According to r2SCAN+DMFT at 600 K with no U on the anions, Ti3O2 (#167) has a DMFT optical conductivity integrated up to 0.5 eV, normalized to the band-structure value of 106 %, a light transmittance τ_v (metal film, thickness 10 nm, DMFT) of 23 %, a solar-weighted absorptance of a smooth, flat surface from dynamical mean-field theory of 43.1 %, an absorption coefficient at a wavelength of 5000 nm from dynamical mean-field theory of 16.0 per μm, a reflectance at a wavelength of 5000 nm from dynamical mean-field theory of 72 % and an E_g from paramagnetic DMFT optics of 0.0 eV.
At the r2SCAN+DMFT at 600 K with no U on the anions level, LiTiO2 (#141) shows a DMFT optical conductivity integrated up to 0.5 eV, normalized to the band-structure value of 77 %, a light transmittance τ_v (metal film, thickness 10 nm, DMFT) of 89 %, a solar-weighted absorptance of a smooth, flat surface from dynamical mean-field theory of 47.8 %, an absorption coefficient at a wavelength of 5000 nm from dynamical mean-field theory of 38.4 per μm, a reflectance at a wavelength of 5000 nm from dynamical mean-field theory of 93 % and an E_g from paramagnetic DMFT optics of 0.0 eV.
According to r2SCAN+DMFT at 600 K with no U on the anions, RuIrO4 (#65) has a DMFT optical conductivity integrated up to 0.5 eV, normalized to the band-structure value of 101 %, a DMFT luminous transmittance of a 10 nm thick film of 76.2 %, a fraction of incident solar energy absorbed by the flat metal surface in DMFT of 55 %, an absorption coefficient at a wavelength of 633 nm from dynamical mean-field theory of 37.0 per μm, a reflectance at a wavelength of 633 nm from dynamical mean-field theory of 43 % and an E_g from paramagnetic DMFT optics of 0.0 eV.
According to r2SCAN+DMFT at 600 K with no U on the anions, Hf3TiN4 (#166) has a DMFT optical conductivity integrated up to 0.5 eV, normalized to the band-structure value of 102 %, a light transmittance τ_v (metal film, thickness 10 nm, DMFT) of 58 %, a solar-weighted absorptance of a smooth, flat surface from dynamical mean-field theory of 15.5 %, an absorption coefficient at a wavelength of 5000 nm from dynamical mean-field theory of 77.2 per μm, a reflectance at a wavelength of 5000 nm from dynamical mean-field theory of 97 % and an E_g from paramagnetic DMFT optics of 0.0 eV.